DFT results

Q: What does DFT (r2SCAN) give for Ga₄Ir₂PdSr (R3̄m)?
A: The bandgap calculated with spin–orbit coupling (SOC) is 0.00 eV.

Task: estimate the r²SCAN+U result for Co₅Mn₃O₁₆ (Cm).
Answer: magnetic moment 0.00 μ_B/atom

Task: estimate the DFT (r2SCAN) result for Ru₃Ti₄V (Pmmm).
Answer: modulus of rigidity 101 GPa, Young modulus 258 GPa, Poisson's ratio 0.28, mass density 7.70 g cm⁻³, bulk modulus under hydrostatic loading 196 GPa and A^U 0.20

Q: What does DFT (r2SCAN) give for AgSbZn (C2/m)?
A: The interband part of Im ε(ω) at a photon energy of 0.5 eV is 13, the interband part of Im ε(ω) at a photon energy of 0.75 eV is 13, the interband part of Im ε(ω) at a photon energy of 1 eV is 14, the interband part of Im ε(ω) at a photon energy of 1.25 eV is 13, the interband part of Im ε(ω) at a photon energy of 1.5 eV is 13 and the interband part of Im ε(ω) at a photon energy of 2 eV is 21.

Q: What does DFT (r2SCAN) give for Cd₄Mg₂Sr (I4/mmm)?
A: The reflectance dip wavelength is 400 nm and the reflectance at the dip is 71 %.

Task: estimate the r²SCAN+rVV10 result for BiLa₆P₂Te₃ (C2/m).
Answer: mean energy of the filled tellurium 5p states measured from the Fermi level -3.55 eV

Task: estimate the DFT (r2SCAN) result for MgRh₈Y₃ (R3m).
Answer: ρλ along the worst axis 16.7 ×10⁻¹⁶ Ω m²

Q: What does DFT (r2SCAN) give for RhPt2Au (P4/mmm)?
A: The mean Bader atomic volume of rhodium is 13.4 Å3, the mean Bader atomic volume of platinum is 16.2 Å3 and the mean Bader atomic volume of gold is 16.3 Å3.